Simulation summary

r²SCAN+rVV10 run on clean adatom/rest-atom reconstructed Si(111)-(2×2) after uptake of 2.0 HF/nm², reaction HF(g) → HF(surface, split or whole), cell area 1.53 nm² (remark: this method missed its lab check on metals; a rebuilt layer, which a real surface needn't reach) finished: coverage-averaged reaction energy, 0 → this coverage = -3.22 eV, mean reaction energy between 0.7 nm⁻² and this coverage = -3.22 eV
r²SCAN+rVV10 run on Ta(110) surface carrying 6.5 adsorbed chlorine atoms per nm², with no termination before adsorption, reaction 1/2 Cl2(g) → Cl(surface), cell area 0.92 nm² (remark: this method missed its lab check) finished: coverage-averaged reaction energy, 0 → this coverage = -3.64 eV, mean reaction energy between 4.3 nm⁻² and this coverage = -3.48 eV
rev-vdW-DF2//r²SCAN+rVV10 run on originally adsorbate-free Ge(100) with buckled dimer rows in p(2×2) order, with 9.4 Cl nm⁻² added by adsorption, reaction 1/2 Cl2(g) → Cl(surface), cell area 1.28 nm² (remark: r2SCAN+rVV10 missed its lab check on metals; a rebuilt layer, which a real surface needn't reach) finished: coverage-averaged reaction energy, 0 → this coverage = -1.69 eV, mean reaction energy between 7.8 nm⁻² and this coverage = -1.34 eV
HSE06//r²SCAN+rVV10 run on initially clean α-Al2O3(0001) surface with 2.9 O atoms per nm² each replaced by 2 Br, reaction O(surface) + 2 HBr(g) → 2 Br(surface) + H2O(g), cell area 1.37 nm² (remark: not checked against measurements; a rebuilt layer, which a real surface needn't reach) finished: mean reaction energy between 0.7 nm⁻² and this coverage = -1.50 eV